First-principles data

Compound, Case, Method, Remark, Result
an isolated pair of neutral Ga and W atoms, "lowest electronic state found, head-on collision, by centre-of-mass energy", scalar-relativistic PBE0, not checked against measurements, distance of closest approach (at 300 eV) 0.882 Å; distance of closest approach (at 1000 eV) 0.660 Å; distance of closest approach (at 3000 eV) 0.485 Å
isolated neutral Al–Sb atom pair, "lowest-lying state found, central collision (b = 0), energy in the centre-of-mass frame", scalar-relativistic CCSD(T), not checked against measurements, distance of closest approach (at 1 eV) 1.931 Å; distance of closest approach (at 3 eV) 1.809 Å; distance of closest approach (at 10 eV) 1.587 Å; distance of closest approach (at 30 eV) 1.318 Å; distance of closest approach (at 100 eV) 1.020 Å; distance of closest approach (at 300 eV) 0.786 Å
an isolated pair of neutral Zn and Ba atoms, "lowest electronic state found, head-on collision, by centre-of-mass energy", scalar-relativistic PBE0, not checked against measurements, distance of closest approach (at 1000 eV) 0.651 Å; distance of closest approach (at 3000 eV) 0.4631 Å
an isolated pair of neutral Ge and Rb atoms, "lowest electronic state found, head-on collision, by centre-of-mass energy", scalar-relativistic PBE0, not checked against measurements, distance of closest approach (at 1 eV) 2.260 Å; distance of closest approach (at 3 eV) 2.033 Å; distance of closest approach (at 10 eV) 1.706 Å; distance of closest approach (at 30 eV) 1.408 Å; distance of closest approach (at 100 eV) 1.094 Å; distance of closest approach (at 300 eV) 0.833 Å
isolated neutral Te–Pt atom pair, "lowest-lying state found, central collision (b = 0), energy in the centre-of-mass frame", scalar-relativistic ωB97M-V, not checked against measurements, distance of closest approach (at 300 eV) 1.019 Å; distance of closest approach (at 1000 eV) 0.765 Å; distance of closest approach (at 3000 eV) 0.564 Å
an isolated pair of neutral V and Pd atoms, "lowest electronic state found, head-on collision, by centre-of-mass energy", scalar-relativistic MP2, not checked against measurements, distance of closest approach (at 30 eV) 1.252 Å; distance of closest approach (at 100 eV) 1.023 Å; distance of closest approach (at 300 eV) 0.807 Å; distance of closest approach (at 1000 eV) 0.598 Å; distance of closest approach (at 3000 eV) 0.4143 Å
isolated neutral Cl–Mo atom pair, "lowest-lying state found, central collision (b = 0), energy in the centre-of-mass frame", scalar-relativistic ωB97M-V, not checked against measurements, distance of closest approach (at 1 eV) 1.739 Å; distance of closest approach (at 3 eV) 1.671 Å; distance of closest approach (at 10 eV) 1.515 Å; distance of closest approach (at 30 eV) 1.300 Å; distance of closest approach (at 100 eV) 1.031 Å; distance of closest approach (at 300 eV) 0.795 Å
an isolated pair of neutral Li and Y atoms, "lowest electronic state found, head-on collision, by centre-of-mass energy", scalar-relativistic r2SCAN, not checked against measurements, distance of closest approach (at 1000 eV) 0.3068 Å; distance of closest approach (at 3000 eV) 0.1764 Å
isolated neutral Ge–Ta atom pair, "lowest-lying state found, central collision (b = 0), energy in the centre-of-mass frame", scalar-relativistic PBE0, not checked against measurements, distance of closest approach (at 300 eV) 0.887 Å; distance of closest approach (at 1000 eV) 0.662 Å; distance of closest approach (at 3000 eV) 0.4873 Å
isolated neutral Ar–Cd atom pair, "lowest-lying state found, central collision (b = 0), energy in the centre-of-mass frame", scalar-relativistic MP2, not checked against measurements, distance of closest approach (at 1000 eV) 0.584 Å; distance of closest approach (at 3000 eV) 0.395 Å
isolated neutral Ba–Pt atom pair, "lowest-lying state found, central collision (b = 0), energy in the centre-of-mass frame", scalar-relativistic ωB97M-V, "not checked against measurements; lacks spin-orbit coupling, which matters here", distance of closest approach (at 1 eV) 1.895 Å; distance of closest approach (at 3 eV) 1.833 Å; distance of closest approach (at 10 eV) 1.695 Å; distance of closest approach (at 30 eV) 1.507 Å; distance of closest approach (at 100 eV) 1.260 Å
isolated neutral Mg–Pb atom pair, "lowest-lying state found, central collision (b = 0), energy in the centre-of-mass frame", scalar-relativistic ωB97M-V, not checked against measurements, distance of closest approach (at 300 eV) 0.812 Å; distance of closest approach (at 1000 eV) 0.566 Å; distance of closest approach (at 3000 eV) 0.3919 Å
isolated neutral Na–Y atom pair, "lowest-lying state found, central collision (b = 0), energy in the centre-of-mass frame", scalar-relativistic CCSD(T), not checked against measurements, distance of closest approach (at 1000 eV) 0.481 Å; distance of closest approach (at 3000 eV) 0.3134 Å
isolated neutral Sn–Pb atom pair, "lowest-lying state found, central collision (b = 0), energy in the centre-of-mass frame", scalar-relativistic PBE0, not checked against measurements, distance of closest approach (at 300 eV) 1.038 Å; distance of closest approach (at 1000 eV) 0.777 Å; distance of closest approach (at 3000 eV) 0.571 Å
isolated neutral Ta–W atom pair, "lowest-lying state found, central collision (b = 0), energy in the centre-of-mass frame", scalar-relativistic ωB97M-V, not checked against measurements, distance of closest approach (at 300 eV) 0.972 Å; distance of closest approach (at 1000 eV) 0.753 Å; distance of closest approach (at 3000 eV) 0.575 Å
isolated neutral Pd–Lu atom pair, "lowest-lying state found, central collision (b = 0), energy in the centre-of-mass frame", scalar-relativistic LDA, not checked against measurements, distance of closest approach (at 1 eV) 1.729 Å; distance of closest approach (at 3 eV) 1.677 Å; distance of closest approach (at 10 eV) 1.556 Å; distance of closest approach (at 30 eV) 1.385 Å; distance of closest approach (at 100 eV) 1.153 Å; distance of closest approach (at 300 eV) 0.936 Å
an isolated pair of neutral Tc and Tl atoms, "lowest electronic state found, head-on collision, by centre-of-mass energy", scalar-relativistic r2SCAN, not checked against measurements, distance of closest approach (at 300 eV) 0.988 Å; distance of closest approach (at 1000 eV) 0.744 Å; distance of closest approach (at 3000 eV) 0.544 Å
an isolated pair of neutral Ta and Re atoms, "lowest electronic state found, head-on collision, by centre-of-mass energy", scalar-relativistic LDA, "not checked against measurements; lacks spin-orbit coupling, which matters here", distance of closest approach (at 1 eV) 1.619 Å; distance of closest approach (at 3 eV) 1.587 Å; distance of closest approach (at 10 eV) 1.507 Å; distance of closest approach (at 30 eV) 1.375 Å; distance of closest approach (at 100 eV) 1.177 Å
isolated neutral Be–O atom pair, "lowest-lying state found, central collision (b = 0), energy in the centre-of-mass frame", scalar-relativistic r2SCAN, not checked against measurements, distance of closest approach (at 1000 eV) 0.1799 Å; distance of closest approach (at 3000 eV) 0.0912 Å
isolated neutral Al–W atom pair, "lowest-lying state found, central collision (b = 0), energy in the centre-of-mass frame", scalar-relativistic r2SCAN, "not checked against measurements; lacks spin-orbit coupling, which matters here", distance of closest approach (at 1 eV) 1.916 Å; distance of closest approach (at 3 eV) 1.794 Å; distance of closest approach (at 10 eV) 1.564 Å; distance of closest approach (at 30 eV) 1.306 Å; distance of closest approach (at 100 eV) 1.031 Å
isolated neutral Sc–As atom pair, "lowest-lying state found, central collision (b = 0), energy in the centre-of-mass frame", scalar-relativistic PBE0, not checked against measurements, distance of closest approach (at 1 eV) 1.811 Å; distance of closest approach (at 3 eV) 1.721 Å; distance of closest approach (at 10 eV) 1.536 Å; distance of closest approach (at 30 eV) 1.300 Å; distance of closest approach (at 100 eV) 1.023 Å; distance of closest approach (at 300 eV) 0.769 Å
an isolated pair of neutral Mn and Se atoms, "lowest electronic state found, head-on collision, by centre-of-mass energy", scalar-relativistic Hartree-Fock, not checked against measurements, distance of closest approach (at 1 eV) 1.903 Å; distance of closest approach (at 3 eV) 1.791 Å; distance of closest approach (at 10 eV) 1.571 Å; distance of closest approach (at 30 eV) 1.314 Å; distance of closest approach (at 100 eV) 1.030 Å; distance of closest approach (at 300 eV) 0.793 Å
isolated neutral Sb–Ba atom pair, "lowest-lying state found, central collision (b = 0), energy in the centre-of-mass frame", scalar-relativistic LDA, not checked against measurements, distance of closest approach (at 1000 eV) 0.743 Å; distance of closest approach (at 3000 eV) 0.535 Å
an isolated pair of neutral B and Ti atoms, "lowest electronic state found, head-on collision, by centre-of-mass energy", scalar-relativistic CCSD(T), not checked against measurements, distance of closest approach (at 3000 eV) 0.1825 Å
an isolated pair of neutral Ne and Ga atoms, "lowest electronic state found, head-on collision, by centre-of-mass energy", scalar-relativistic PBE0, not checked against measurements, distance of closest approach (at 1000 eV) 0.4237 Å; distance of closest approach (at 3000 eV) 0.2781 Å
isolated neutral Mg–Lu atom pair, "lowest-lying state found, central collision (b = 0), energy in the centre-of-mass frame", scalar-relativistic PBE0, not checked against measurements, distance of closest approach (at 1 eV) 2.419 Å; distance of closest approach (at 3 eV) 2.072 Å; distance of closest approach (at 10 eV) 1.661 Å; distance of closest approach (at 30 eV) 1.331 Å; distance of closest approach (at 100 eV) 1.013 Å; distance of closest approach (at 300 eV) 0.752 Å
isolated neutral Co–W atom pair, "lowest-lying state found, central collision (b = 0), energy in the centre-of-mass frame", scalar-relativistic r2SCAN, not checked against measurements, distance of closest approach (at 300 eV) 0.845 Å; distance of closest approach (at 1000 eV) 0.641 Å; distance of closest approach (at 3000 eV) 0.4669 Å
isolated neutral Mg–La atom pair, "lowest-lying state found, central collision (b = 0), energy in the centre-of-mass frame", scalar-relativistic Hartree-Fock, not checked against measurements, distance of closest approach (at 1000 eV) 0.541 Å; distance of closest approach (at 3000 eV) 0.363 Å
isolated neutral Si–Ta atom pair, "lowest-lying state found, central collision (b = 0), energy in the centre-of-mass frame", scalar-relativistic r2SCAN, not checked against measurements, distance of closest approach (at 300 eV) 0.792 Å; distance of closest approach (at 1000 eV) 0.560 Å; distance of closest approach (at 3000 eV) 0.3913 Å
an isolated pair of neutral Rh and Sb atoms, "lowest electronic state found, head-on collision, by centre-of-mass energy", scalar-relativistic ωB97M-V, not checked against measurements, distance of closest approach (at 1000 eV) 0.712 Å; distance of closest approach (at 3000 eV) 0.514 Å
isolated neutral Cl–Y atom pair, "lowest-lying state found, central collision (b = 0), energy in the centre-of-mass frame", scalar-relativistic CCSD(T), not checked against measurements, distance of closest approach (at 3000 eV) 0.3659 Å
an isolated pair of neutral S and Ru atoms, "lowest electronic state found, head-on collision, by centre-of-mass energy", scalar-relativistic r2SCAN, not checked against measurements, distance of closest approach (at 1000 eV) 0.544 Å; distance of closest approach (at 3000 eV) 0.3721 Å